Simulation summary

Crystal  Symmetry  Case  Theory  Remark  Result
wurtzite AlN  P63mc  Ge on Al's site next to Zn on Al's site, charge -1, spin 1/2, about C1 symmetry, nucleus: Al with 4 N at 1.89 to 1.90 Å, 5.22 Å from the atom with the most spin  DD-PBE0 on HSE06 geometries  this charge is never the stable one  e²qQ/h of ²⁷Al 2.01 MHz; N↑ − N↓ in the atom's Voronoi cell 0.004 electrons
alpha-Al2O3  R-3c  Ga on Al's site next to Y on Al's site, charge +1, spin 1/2, about C1 symmetry, nucleus: Al with 6 O at 1.83 to 1.95 Å, 1.93 Å from the atom with the most spin  HSE06  -  e²qQ/h of ²⁷Al 3.32 MHz; EFG asymmetry (Vxx − Vyy)/Vzz 0.77; N↑ − N↓ in the atom's Voronoi cell -0.004 electrons; net s-electron spin within the atom's projector augmented-wave sphere -0.002 electrons; l = 1 component of the spin population in the atom's PAW sphere -0.003 electrons
h-BN  No. 194  complex formed by Si incorporated on the B sublattice and Al incorporated on the B sublattice (Si_B–Al_B), at the measured lattice, charge 0, spin 1/2, about C1 symmetry, nucleus: Al with 4 N at 1.75 to 2.07 Å, part of the defect, 2.78 Å from the atom with the most spin  r2SCAN on HSE06 geometries  -  e²qQ/h of ²⁷Al 17.7 MHz; N↑ − N↓ in the atom's Voronoi cell 0.002 electrons